Calculated properties

ZrP2S6 (#84), As dopant on a S site, 4j site at (0.18, 0.84, 0)
functional: r²SCAN with HSE06 band edges
ZPL energy for hole capture by the -1 charge state: 1.39 eV
relaxation energy for hole capture in charge state -1: 0.44 eV
average phonon energy for hole capture in charge state -1: 30 meV
lower bound to the Huang-Rhys S factor for hole capture at a centre in charge state -1: 14.5
classical energy barrier for hole capture by multiphonon emission at charge -1: 0.52 eV
PL band maximum ħω_max for radiative capture of a VBM hole in charge state -1: 0.96 eV

bixbyite In2O3 (Ia-3), interstitial N
functional: HSE
remark: further charges may be stable
E_ZPL (electron capture, initial charge +3): 1.55 eV
structural relaxation energy after a defect of charge +3 captures an electron: 1.32 eV
mean phonon energy ħω for electron capture at q = +3: 112 meV
classical barrier for nonradiative electron capture in the +3 charge state: 0.01 eV

NaLaGa4S8 (#70), N dopant on a S site, site multiplicity 32, Wyckoff letter h, frac. coords 0.0 0.34 0.5
functional: r²SCAN with HSE06 band edges
E_ZPL (electron capture, initial charge 0): 2.19 eV
structural relaxation energy after a defect of charge 0 captures an electron: 0.76 eV
mean phonon energy ħω for electron capture at q = 0: 29 meV
Huang–Rhys factor S (lower bound, electron capture, q = 0): 26.4
classical barrier for nonradiative electron capture in the 0 charge state: 0.68 eV
photoluminescence peak energy for radiative recombination of a conduction-band electron with the defect in charge state 0: 1.44 eV

BaSbO2F (Cmcm), F vacancy
functional: r²SCAN with HSE06 band edges
remark: further charges may be stable
ZPL energy for hole capture by the 0 charge state: 2.89 eV
relaxation energy for hole capture in charge state 0: 0.65 eV
average phonon energy for hole capture in charge state 0: 47 meV
lower bound to the Huang-Rhys S factor for hole capture at a centre in charge state 0: 13.7
classical energy barrier for hole capture by multiphonon emission at charge 0: 1.94 eV
PL band maximum ħω_max for radiative capture of a VBM hole in charge state 0: 2.24 eV

Ba3In2P4 (#15), C dopant on a P site, 8f (0.16, 0.09, 0.57)
functional: r²SCAN+rVV10 with HSE06 band edges
E_ZPL (electron capture, initial charge 0): 1.28 eV
structural relaxation energy after a defect of charge 0 captures an electron: 0.33 eV
mean phonon energy ħω for electron capture at q = 0: 22 meV
Huang–Rhys factor S (lower bound, electron capture, q = 0): 15.0
classical barrier for nonradiative electron capture in the 0 charge state: 0.66 eV
photoluminescence peak energy for radiative recombination of a conduction-band electron with the defect in charge state 0: 0.94 eV

Ba2SrWO6 (R-3), O vacancy
functional: r²SCAN with HSE06 band edges
remark: further charges may be stable
ZPL energy for hole capture by the +1 charge state: 3.52 eV
relaxation energy for hole capture in charge state +1: 0.89 eV
average phonon energy for hole capture in charge state +1: 77 meV
lower bound to the Huang-Rhys S factor for hole capture at a centre in charge state +1: 11.6
classical energy barrier for hole capture by multiphonon emission at charge +1: 1.92 eV
PL band maximum ħω_max for radiative capture of a VBM hole in charge state +1: 2.62 eV

2H-YCuO2, Cl dopant on an O site
functional: r²SCAN with HSE06 band edges
ZPL energy for hole capture by the 0 charge state: 2.54 eV
relaxation energy for hole capture in charge state 0: 0.78 eV
average phonon energy for hole capture in charge state 0: 49 meV
classical energy barrier for hole capture by multiphonon emission at charge 0: 0.99 eV
PL band maximum ħω_max for radiative capture of a VBM hole in charge state 0: 1.76 eV
emission bandwidth at 300 K for hole capture by a center of charge 0: 0.54 eV

La4Al2O9 (#14), Mg dopant on an Al site, 4e site (0.15, 0.19, 0.62)
functional: r²SCAN with HSE06 band edges
remark: further charges may be stable
E_ZPL (electron capture, initial charge 0): 4.51 eV
structural relaxation energy after a defect of charge 0 captures an electron: 1.33 eV
mean phonon energy ħω for electron capture at q = 0: 51 meV
Huang–Rhys factor S (lower bound, electron capture, q = 0): 26.0
classical barrier for nonradiative electron capture in the 0 charge state: 1.91 eV
photoluminescence peak energy for radiative recombination of a conduction-band electron with the defect in charge state 0: 3.19 eV

Cs2RbGe2Br7 (#12), Br self-interstitial
functional: r²SCAN+rVV10 with HSE06 band edges
remark: further charges may be stable
E_ZPL (electron capture, initial charge 0): 1.56 eV
structural relaxation energy after a defect of charge 0 captures an electron: 1.39 eV
mean phonon energy ħω for electron capture at q = 0: 17 meV
Huang–Rhys factor S (lower bound, electron capture, q = 0): 82.0
classical barrier for nonradiative electron capture in the 0 charge state: 0.01 eV

alpha-molybdenum(VI) oxide, interstitial Li atom
functional: DD-RSH-CAM
remark: further charges may be stable
ZPL energy for hole capture by the 0 charge state: 3.82 eV
relaxation energy for hole capture in charge state 0: 1.01 eV
average phonon energy for hole capture in charge state 0: 85 meV
lower bound to the Huang-Rhys S factor for hole capture at a centre in charge state 0: 11.9
classical energy barrier for hole capture by multiphonon emission at charge 0: 1.97 eV
PL band maximum ħω_max for radiative capture of a VBM hole in charge state 0: 2.81 eV

ordered Hf0.5Ti0.5O2 (#88), F dopant on an O site
functional: r²SCAN with HSE06 band edges
remark: further charges may be stable
ZPL energy for hole capture by the 0 charge state: 3.79 eV
relaxation energy for hole capture in charge state 0: 0.87 eV
average phonon energy for hole capture in charge state 0: 76 meV
lower bound to the Huang-Rhys S factor for hole capture at a centre in charge state 0: 11.6
classical energy barrier for hole capture by multiphonon emission at charge 0: 2.43 eV
PL band maximum ħω_max for radiative capture of a VBM hole in charge state 0: 2.91 eV

moganite (SiO2) (C2/c), P on Si's site, site 8f at 0.17 0.25 0.15
functional: r²SCAN with HSE06 band edges
ZPL energy for hole capture by the -1 charge state: 5.84 eV
relaxation energy for hole capture in charge state -1: 1.83 eV
average phonon energy for hole capture in charge state -1: 79 meV
lower bound to the Huang-Rhys S factor for hole capture at a centre in charge state -1: 23.2
classical energy barrier for hole capture by multiphonon emission at charge -1: 2.21 eV
PL band maximum ħω_max for radiative capture of a VBM hole in charge state -1: 4.01 eV